reaction Ir(cyclo[CCHCHCHCH])(C2H4)2* → Ir(C2H4)2* + cyclo[CCHCHCHCH]* on Si-terminated IrSi(011) (axes b < a < c) by r2SCAN+rVV10//rev-vdW-DF2 (remark: the same calculation in rev-vdW-DF2 missed its lab check) => Ea from the adsorbed reactant 0.92 eV
gaseous MoCl2(OEt)⁻, quintet, anion of: dichloro(ethoxo)molybdenum by B2GP-PLYP-D3(BJ)//ωB97X-D3(BJ) => electronic energy of the triplet state with respect to the quintet state 0.46 eV
GaN, pair made of a missing gallium atom and an oxygen substitutional on nitrogen (VGa–ON), charge +1, spin 3/2, about Cs symmetry, nucleus: N with 4 Ga at 1.94 to 1.96 Å, 2.98 Å from the atom with the most spin, mean of 2 alike by hybrid DFT (HSE06) (remark: a state with opposed spins is lower; the ground state is unsure) => ¹⁴N A-tensor eigenvalue of smallest magnitude 0.84 MHz, principal component of A(¹⁴N) with the second-largest magnitude 0.85 MHz, ¹⁴N HFC tensor principal value of greatest magnitude 3.31 MHz, core-polarization correction to the ¹⁴N Fermi-contact hyperfine coupling -0.78 MHz
SiHF3 adsorbed on the (111) facet of NiSi2 with Si as the terminating layer by optB88-vdW//rev-vdW-DF2 (remark: the same calculation in rev-vdW-DF2 missed its lab check on binding energies) => ΔG_ads (harmonic approximation, 200 °C, 10 Pa) 0.83 eV, ΔG_ads (harmonic approximation, 300 °C, 10 Pa) 1.04 eV, ΔG_ads (harmonic approximation, 400 °C, 10 Pa) 1.25 eV
gaseous MoCp2Br⁻, singlet, anion of: bromobis(cyclopentadienyl)molybdenum by ωB97X-D3(BJ) => shortest centre–ligand Mo–C bond distance 2.210 angstrom, maximum Mo–C distance (central atom to ligand) 2.304 angstrom, distance between the molybdenum and bromine atoms 2.686 angstrom, Br–Mo–Cp(centroid) 107 deg, Cp(centroid)–Mo–Cp(centroid) angle 146 deg
OH on the (111) surface of rhodium precovered with 9.9 oxygen atoms per nm², periodic surface cell of 1.01 square nanometres by rev-vdW-DF2 (remark: the layer rearranges into a higher form than its reference, and a lower one may exist; the search may have missed a lower arrangement of the layer) => nearest surface Rh distance from adsorbate O 2.09 angstrom, d(O–H) in the adsorbate 0.98 angstrom
amorphous InGaZnO4 of low density (5.53 g/cm³), Zn atom (with a share of the trapped electrons; neighbours O at 1.84, 2.06 and 2.11 Å; nearest metal In at 2.43 Å; 3.86 Å from the defect) at an O vacancy holding one H (charge -1; as H on metal; the missing O was bonded to 3 In and 1 Ga; nearest metals Ga at 1.9 Å, In at 2.6 Å, In at 2.7 Å, In at 3.1 Å and Ga at 3.2 Å) by HSE06 ΔSCF on r2SCAN geometries (remark: not checked against measurements; a learned potential made the glass; metals trap two of the electrons, and in HSE06 such forms are almost never as stable as charge +1; includes a lasting rearrangement of the glass; without the cell's charged background, about 0.2 eV higher per unit of positive charge) => Zn 2p core-level binding energy shift relative to the Zn average in the defect-free film -0.21 eV
the gas-phase dissociation RuOCl3⁺ → RuCl3⁺ + O by ωB97M-V//ωB97X-D3(BJ) (remark: not checked against measurements) => reaction energy for dissociation at 0 K 3.59 eV
Si vacancy near the interface of pseudomorphic Si0.75Ge0.25 on Si(001), Δz = 7.5 Å into Si from interface 1, site with coordination 4 (all Si) by hybrid DFT (HSE06) (remark: one site in one model; one charge is only metastable; this method missed its lab check) => vertical CTL from q = +2 to q = +1 with respect to the Si0.75Ge0.25 VBM -0.07 eV, E_relax after vertical transition (+2 → +1) 0.11 eV, configuration-coordinate difference ΔQ between the +2 and +1 charge states 4.0 amu^½ Å
monoclinic HfO2 (P21/c), mercury substitutional on hafnium (HgHf), μ_tot(q = +1) = 1 μB, μ_tot(q = 0) = 0 μB by HSE06 + one-dimensional multiphonon theory (remark: the host also self-traps holes; such values missed their lab check badly, and real capture can be far faster) => σp (direct multiphonon, 300 K, q = 0) 2.1e-15 cm², σp (direct multiphonon, 150 K, q = 0) 2.7e-15 cm², σp (direct multiphonon, 450 K, q = 0) 1.8e-15 cm², direct multiphonon hole capture coefficient at room temperature for the defect in charge state 0 1.4e-08 cm³/s, Ea(σp) near 300 K, q = 0 before capture -0.01 eV
amorphous In-Ga-Zn-O (In:Ga:Zn = 5:1:6), Zn atom (neighbours O at 1.97, 1.98 and 2.12 Å; H at 1.60 Å; nearest metal Zn at 2.59 Å; 1.6 Å from the defect) at interstitial H (charge -1; as H on metal; nearest metals Zn at 1.6 Å, Zn at 1.7 Å, In at 2.7 Å, In at 3.4 Å and Ga at 3.6 Å) by LAK ΔSCF on r2SCAN geometries (remark: not checked against measurements; a learned potential made the glass; usually not the lowest form at this charge; includes a lasting rearrangement of the glass; without the cell's charged background, about 0.2 eV higher per unit of positive charge) => Zn 2p core-level binding energy shift relative to the Zn average in the defect-free film 0.16 eV
amorphous In-Ga-Zn oxide (In:Ga:Zn = 10:1:1), O atom (bonded to 4 In; 3.70 Å from the defect) at an O vacancy (charge +2; the missing O was bonded to 4 In; nearest metals In at 2.2 Å, In at 2.5 Å, In at 2.6 Å, In at 2.6 Å and In at 3.7 Å) by DFT (r2SCAN) (remark: not checked against measurements; a learned potential made the glass; without the cell's charged background, about 0.2 eV higher per unit of positive charge; with the core hole its sign may differ) => initial-state O 1s core-level binding energy shift relative to the O average in the defect-free film 0.59 eV, initial-state ΔBE(O 1s) vs. the same atom without the defect 0.18 eV
amorphous In-Ga-Zn-O (In:Ga:Zn = 1:1:2), Zn atom (bonded to 4 O at 1.92 to 2.05 Å), defect-free, melt-quenched sample 5 by DFT (r2SCAN) (remark: such values missed their lab check; a learned potential made the glass) => ⁶⁷Zn quadrupole coupling constant (C_Q) -20.2 MHz, asymmetry parameter η of the electric field gradient tensor 0.72
α-cristobalite SiO2(101) with 4.9 Q3 silanols (single Si-OH) per nm², reaction Al-O-H* + Hf(NMe2)4 → Al-O-Hf(NMe2)3* + HNMe2 (next cycle's ligand exchange; following O-H* + AlMe3 → O-AlMe2* + CH4 and then O-AlMe2* + H2O → O-AlMe(OH)* + CH4 and then O-AlMe(OH)* + H2O → O-Al(OH)2* + CH4; the grafted Al is bonded to one O and one OH of the surface), 1.63 nm² simulation cell by HSE06-D3(BJ)//r2SCAN+rVV10 (remark: not checked against measurements; other bonds change too) => reaction energy ΔE, separated reactants → separated products -0.72 eV, E_rxn with the gaseous product still adsorbed, relative to the separated reactants -2.26 eV, product desorption energy 1.54 eV
AlMo3 (Pm-3n), free-standing 0.46 nm thick (111) film, 7-atomic-layer slab with two Al-terminated surfaces by PBEsol on rescaled r2SCAN geometries => N(EF) 0.996 states/(eV atom)
an O vacancy in amorphous In2O3, 21 sampled sites that can trap electrons, Fermi level at the conduction band minimum by hybrid DFT (HSE06) (remark: a learned potential made the glass; not checked against measurements) => fraction of sites with thermodynamically stable charge state +2 100 %